F-terminated m-HfO2(-111) (18.3 F nm⁻²), ligand transfer F* + SiH4 → H* + SiH3F, which hands H to a top Hf atom (originally bonded to 5 F and 3 O), 1.31 nm² surface cell
functional: r2SCAN+rVV10
remark: the product has a lower form; the starting site has a lower form; the surface is metastable, as it has a lower form
new H–Hf bond length in the product: 1.81 Å